First-principles data

At the r2SCAN+rVV10 level, an isolated Cu adatom on Cu(100) shows a minimum adatom–Cu distance in the ground-state adsorption geometry of 2.38 Å, a vertical distance above the outermost atom of the clean surface, at the minimum-energy site of 1.57 Å, an atoms-in-molecules (AIM) charge at the lowest-energy site of -0.02 e and an absolute Hirshfeld spin moment of the adatom at its most stable site of 0.00 μ_B.